Calculated properties

vacuum-separated ZrO2 (-101) slab containing 5 cation layers and constructed from the monoclinic structure (space group P21/c), nothing adsorbed on either face; r2SCAN+rVV10 (remark: not checked against measurements; the k-mesh can miss a band edge); ionization energy averaged over both surfaces 6.67 eV; mean electron affinity of the two faces 2.45 eV; computed band gap (counting any surface states) 4.2 eV
a free-standing (111) film of 4 cation layers cut from polar orthorhombic (Pca21) HfO2, polar axis c, with 1 × (OH⁻ added on the positive face and H⁺ added on the negative face) per 45 Å² cell; one-shot HSE06 on r2SCAN+rVV10 orbitals and geometries (remark: not checked against measurements; sensitive to the arrangement of H; the k-mesh can miss a band edge); IP of the P+ surface 7.28 eV; ionisation potential at the negatively polarised face 6.86 eV; E_vac − E_CBM at the positive polar face 1.60 eV; χ (P⁻ surface) 1.17 eV; computed band gap (counting any surface states) 5.7 eV
a free-standing (110) film of 8 cation layers cut from polar orthorhombic (Pca21) Hf0.5Zr0.5O2, polar axis c, Hf and Zr in alternate planes, at +1.5% biaxial strain, bare; r2SCAN+rVV10 (remark: the same calculation in HSE06 missed its lab check; the k-mesh can miss a band edge); bulk-referenced ionization potential (average of the two surfaces) 6.16 eV